Simulation summary

crystal & symmetry & system & functional & remark & surface energy [J/m2] & lab value \\
\hline
(110) Li3Cl2I surface & I4/mmm & 13.7 Å film & LAK & doubtful: it includes the strain energy of another functional's geometry & 0.03 & - \\
(11-20) Ge2TeSe surface & R3m & 6.1 Å film & PBE & doubtful: it includes the strain energy of another functional's geometry & 0.35 & - \\
(0001) SnMo3 surface & P63/mmc & 4.7 Å film & PET-OMat-S (machine-learned potential) & - & 1.52 & - \\
SrMg2FeH8 & P-3m1 & (10-10) surface, 11.7 Å film & MS2 & doubtful: it includes the strain energy of another functional's geometry & 0.53 & - \\
(0001) Cd2EuAs2 surface & P-3m1 & 14.2 Å film & r²SCAN & doubtful: it includes the strain energy of another functional's geometry & 0.52 & - \\
(110) zincblende InAs surface & F-43m & 4.3 Å film & PBE & - & 0.39 & surface energy 0.43 J/m² (single crystal, (110) face, indentation) \\
(110) beta-MnNi surface & - & 4.1 Å film & vdW-DF-cx & - & 2.50 & - \\
(100) matlockite-type LaOCl surface & - & 6.2 Å film & SevenNet-l3i5+D3(BJ) (machine-learned potential) & - & 0.90 & - \\
ScGaO3 & C2/m & (100) surface, 12.5 Å film & MACE-MPA-0+D3(BJ) (machine-learned potential) & - & 0.83 & - \\
NiRhCuAl & Pmm2 & (110) surface, 6.4 Å film & r²SCAN & doubtful: it includes the strain energy of another functional's geometry & 1.50 & - \\
(11-20) GaInPAs surface & P3m1 & 6.2 Å film & r2SCAN+D3(BJ) & doubtful: it includes the strain energy of another functional's geometry & 0.79 & - \\
(111) CdAu3 surface & Pm-3m & 9.7 Å film & PBE & - & 0.62 & - \\
NaAlSSe & R3m & (11-20) surface, 12.6 Å film & LDA & - & 0.60 & - \\
(010) Ti2N2O surface & Cmc21 & 6.1 Å film & PBE & - & 1.31 & - \\
(010) In4P2AsSb surface & Cm & 4.4 Å film & r²SCAN & doubtful: it includes the strain energy of another functional's geometry & 0.46 & - \\
TiSi & Cmmm & (100) surface, 7.2 Å film & PBEsol & - & 1.73 & - \\